Simulation summary

Task: estimate the r²SCAN result for V5Zn [Cmmm].
Answer: bulk modulus 131 GPa

Q: What does r²SCAN give for hexagonal BaPd6Ga4 [P-6m2]?
A: The bulk modulus is 121 GPa.

Task: estimate the r²SCAN result for Ca3ZnO4 [P4/mmm].
Answer: bulk modulus 123 GPa

Q: What does r²SCAN give for tetragonal CoHf2N2 [I4/mmm]?
A: The bulk modulus is 257 GPa.

Q: What does r²SCAN give for cubic TaFeRhZn [F-43m]?
A: The bulk modulus is 122 GPa.

Task: estimate the r²SCAN result for tetragonal LaY2SnC [P4/mmm].
Answer: bulk modulus 78 GPa

Q: What does r²SCAN give for MgRh6Al5 [Immm]?
A: The bulk modulus is 200 GPa.

In experiments on Al2Si2O5(OH)4 (kaolinite, P1), the bulk modulus is 47.9 GPa.
Task: estimate the r²SCAN+rVV10 result for monoclinic Al2Si2O5(OH)4 [Cc].
Answer: bulk modulus 56 GPa